First-principles data

Q: What does TPSSh give for Ga₂AlPSb₂ (space group P3m1, trigonal)?
A: The computed minimum direct energy gap is 0.805 eV.